DFT results

At the harmonic transition-state theory on optB88-vdW//rev-vdW-DF2 level, the reaction Al(N(CH3)2)* + H* → Al* + HN(CH3)2* on Al-terminated Al3Ti(110) (remark: the same calculation in rev-vdW-DF2 missed its lab check on barriers; the saddle is only one stage's, and another may be higher; a lower minimum lies just before the saddle; DFT didn't follow the whole path) shows a log10 of the forward reaction rate per site in s⁻¹ at unit coverages and 200 °C of 0.8, a log10 of the forward reaction rate per site in s⁻¹ at unit coverages and 300 °C of 3.2 and a log10 of the forward reaction rate per site in s⁻¹ at unit coverages and 400 °C of 4.9.

According to rev-vdW-DF2, the band of the rock of GeH3 bonded to Si (mixed with the motion of the slab's own bonds; 2 modes per cell) at the reacting site after the step GeH4(g) → GeH3* + H* (at the two atoms of one dimer (bare Si and bare Si)) on adsorbate-free Si(001)-(2x1) (cell area 2.4 nm²) (remark: not checked against measurements; the product may have lower forms) has an IR intensity per cell with the field normal to the surface of 1.5 km/mol.

According to LAK + Landauer transport, 7 S atoms per nm² between two hcp Ru(0001) crystals (stacking from bottom to top, close-packed rows parallel) (remark: the same calculation in r2SCAN missed its lab check on sharp joins of pure metals; an idealized interface; a lower structure may exist) has a resistance-area product of 0.782 fΩ m², a R̄ of 57.2 % and a G/A (Landauer) of 0.7313 ×10¹⁵ S/m².

At the scalar-relativistic CCSD(T) level, an isolated neutral S–Cr atom pair (collision: head-on, energy: CM frame, electronic state: lowest found) (remark: not checked against measurements) shows a closest-approach distance at 1000 eV of 0.4632 angstrom and a closest-approach distance at 3000 eV of 0.305 angstrom.

According to r²SCAN + spin-orbit coupling + Boltzmann transport with a constant mean free path, rock-salt LaS in Fm-3m (r2SCAN structure) (remark: the same calculation in r2SCAN missed its lab check; without dispersion, so weakly bound layers or chains may lie too far apart) has a low-field ordinary Hall constant at 295 K (positive if hole-like) of -2.67 ×10⁻¹⁰ m³/C.

According to HSE06 ΔSCF, an As atom (bonded to 1 Al at 2.45 Å, 2 Ga at 2.57 Å and 1 In at 2.67 Å; 0.7 Å into the In0.5Ga0.5As from the interface) in a stack of Al2O3 on In0.5Ga0.5As(110) (remark: atoms' shifts narrowly missed their lab check; one small model of the interface; the alloy is an ordered stand-in) has an As 3d core-level shift with respect to the mean binding energy in the In0.5Ga0.5As interior of 0.28 eV.

At the GGA-PBEsol level, Hf0.5Zr0.5O2:Mg (Pca2₁, 3.12% cation-site substitution, 1.56% of O sites vacant for charge balance) (coherently strained (001) film, -3% biaxial, disorder represented by one Zr16Hf15MgO63 quasirandom cell, single ferroelectric domain, 1-axis long, 3-axis parallel to the fluorite-referenced polarization) (remark: not checked against measurements) shows a piezoelectric modulus e31 of -0.19 C/m², a piezoelectric modulus e32 of -1.76 C/m², a piezoelectric modulus e15 of 0.09 C/m² and a piezoelectric modulus e24 of 0.95 C/m².

At the B3LYP-D4/C-PCM level, the intermediate in the aqueous cleavage of the Si-H bond of Si(OH)F2-H by water (3 further explicit waters, in pure water, associative path; at this point: adduct) shows a Si-H bond distance (bond to the leaving group) of 1.468 angstrom.

At the rev-vdW-DF2 level, the In_Rh defect 4.0 Å below the Rh(110) surface (remark: this method missed its lab check on pure metals) shows an E_subst for In replacing Rh, with μ(In) = E(InH3, gas) − (3/2)E(H2, gas) and μ(Rh) = E(solid Rh) per atom of -2.36 eV and an E_seg (vs. equivalent site 5.2 Å deep, negative when this site is preferred) of -0.09 eV.

At the r²SCAN level, Ir (iridium) in Fm-3m, no. 225 ((110) biaxial tension, equal in-plane strains, zero out-of-plane normal stress) (remark: past the first instability in r2SCAN) shows a frequency of the softest non-translational phonon mode in a small supercell under 8% biaxial strain (negative values denote imaginary modes) of -1.38 THz and a frequency of the softest non-translational phonon mode in a small supercell under 12% biaxial strain (negative values denote imaginary modes) of -3.11 THz.

According to HISS, chlorine substituting for oxygen in amorphous indium zinc oxide with In:Zn = 1:5 (O site whose first shell was Zn at 1.96, 1.99, 2.01 and 2.09 Å, electron chemical potential at the CBM, atomic chemical potentials set by ½Cl2 and ½O2) (remark: a learned potential made the glass; not checked against measurements; one site in one model) has a formation energy of the defect in the +1 charge state of 1.87 eV.

According to transition-state theory on r²SCAN+rVV10, the reaction SiH2Cl* → SiHCl* + H* (decomposition of an adsorbed fragment; the group's H moves to a surface Si atom that is three or more bonds from its site, and its Si atom bonds to a surface Si atom that is two bonds from its site) at the two atoms of one dimer (Ge-SiH2Cl and Ge-Cl) on Si(001) 2×1 surface without co-adsorbates (2.36 nm² surface cell) (remark: this method missed its lab check on barriers; a lower path may exist; other bonds change too) has a log10 k (k in s⁻¹) at 400 °C of 1.1, a log10 k (k in s⁻¹) at 600 °C of 3.7, a log10 k (k in s⁻¹) at 800 °C of 5.3 and a log10 k (k in s⁻¹) at 1000 °C of 6.4.